Computed values

When WMoSe2Te2 (P3m1) (+2.25% biaxial strain in the (0001) plane, other dimensions held) is calculated with PBE+D3(BJ) (remark: doubtful), the effective mass of electrons is 0.54 m0.

We ran SCAN on KBiZr2O6 (P4/mmm) and found that its effective mass of electrons is 0.46 m0.

When BaSrZr2O6 (P4/mmm) (+3.6% shear strain between [100] and [001]) is calculated with r²SCAN (remark: doubtful: the result may have an error that comes from the set-up or the analysis), the effective mass of electrons is 0.51 m0.

When InGaO3 (P63/mmc) (-1.6% biaxial strain in the (0001) plane) is calculated with GGA-PBE, the effective mass of electrons is 0.19 m0.